{"formula": "F-43m SiGe(110) on P41212 SiO2(100)", "xc": "r2SCAN+rVV10 with HSE06 band edges", "valence offset (film less substrate) [eV]": 3.84, "conduction offset (film less substrate) [eV]": -2.71}
{"formula": "trigonal HfSe2(0001)/tetragonal CuInS2(101) heterojunction", "xc": "r2SCAN+rVV10 with HSE06 band edges", "valence offset (film less substrate) [eV]": -0.252, "conduction offset (film less substrate) [eV]": -0.442}
{"formula": "hexagonal K3Sb(0001)/cubic InP(110) heterojunction", "xc": "r2SCAN+rVV10 with HSE06 band edges", "valence offset (film less substrate) [eV]": 1.09, "conduction offset (film less substrate) [eV]": 0.577}
{"formula": "R-3m Sb2Te3(0001) on C2/c Nb2O5(100)", "xc": "r2SCAN+rVV10 with HSE06 band edges", "valence offset (film less substrate) [eV]": 3.79, "conduction offset (film less substrate) [eV]": -0.100}
{"formula": "cubic CdS(110)/cubic PbS(100) heterojunction, fit 3", "xc": "r2SCAN+rVV10 with HSE06 band edges", "valence offset (film less substrate) [eV]": -1.05, "conduction offset (film less substrate) [eV]": 0.617}
{"formula": "Fd-3m C(110) on Fm-3m HfO2(110)", "xc": "r2SCAN+rVV10 with HSE06 band edges", "valence offset (film less substrate) [eV]": 2.96, "conduction offset (film less substrate) [eV]": 2.83, "expt.": "C on HfO2: Schottky barrier for electrons 2.05 eV (graphene contact); the interface of C with HfO2: valence band offset 2.6 eV (C's edge is the higher, 120 C ALD film on H-terminated diamond)"}
{"formula": "cubic ZnS(110)/hexagonal CuScO2(11-20) heterojunction", "xc": "r2SCAN+rVV10 with HSE06 band edges", "valence offset (film less substrate) [eV]": -0.314, "conduction offset (film less substrate) [eV]": -0.563}
{"formula": "cubic Cu3TaSe4(100)/cubic FeS2(100) heterojunction", "xc": "r2SCAN+rVV10 with HSE06 band edges", "valence offset (film less substrate) [eV]": 0.251, "conduction offset (film less substrate) [eV]": 0.406}